DFT results

r2SCAN meta-GGA run on Zr2PtGa3 [P63/mmc], neutral B interstitial, 36-atom cell finished: greatest distance moved by any host atom = 0.557 Å
HSE06 hybrid DFT run on rhombohedral NaN₃, (101̄0) surface plane, 10.5 Å thick finished: surface energy = 0.41 J/m2